When a Zn atom (neighbours O at 1.95, 1.97 and 1.98 Å; H at 1.68 Å; nearest metal Zn at 2.96 Å; 1.68 Å from the defect) at an O vacancy holding one H (charge 0; as H on metal; the missing O was bonded to 4 Zn; nearest metals Zn at 2.0 Å, Zn at 2.0 Å, Zn at 2.1 Å, Zn at 2.3 Å and Zn at 3.5 Å) in a-Ga-Zn-O (cation ratio Ga:Zn = 1:5) is calculated with r2SCAN (remark: not checked against measurements; a learned potential made the glass; it may ionize in a larger cell; the isotropic part lacks core polarization; this form is never the stable one in HSE06), the isotropic ⁶⁷Zn hyperfine coupling is 28.2 MHz, the principal ⁶⁷Zn hyperfine value (smallest in size) is 26.3 MHz, the principal ⁶⁷Zn hyperfine value (middle in size) is 26.5 MHz and the principal ⁶⁷Zn hyperfine value (largest in size) is 31.8 MHz.